DFT results

Q: What does r²SCAN+rVV10 give for Mg₄BAsSe₄ in P3m1?
A: The theoretical band-gap energy is 0.0 eV.

Q: What does HSE06 give for K₄CuSb₃ in P1̄?
A: The theoretical band-gap energy is 1.2 eV.

Q: What does r2SCAN give for Cd₄Zn₁₁Co₂SnS₁₈ in P3m1?
A: The theoretical band-gap energy is 0.7 eV.

Task: estimate the r2SCAN result for Y₃V₄Ni₂ in Fddd.
Answer: theoretical band-gap energy 0.0 eV

Task: estimate the GW (G0W0 from r²SCAN) result for LuTe2 in C2/m.
Answer: theoretical band-gap energy 1.7 eV

Q: What does HSE06+D3 give for Ti₈OsCu₂Te in P2/c?
A: The theoretical band-gap energy is 0.0 eV.

Task: estimate the HSE06 result for beta-silicon carbide.
Answer: theoretical band-gap energy 2.2 eV
Experimentally, it has a band gap of 2.2 eV (3C, bulk).

Task: estimate the r2SCAN result for Fe3Sc5O12 in P31m.
Answer: theoretical band-gap energy 1.2 eV